Simulation summary

RuHOF3 adsorbed on Ru(0001); rev-vdW-DF2; d(Ru–O) in the adsorbate 2.06 Å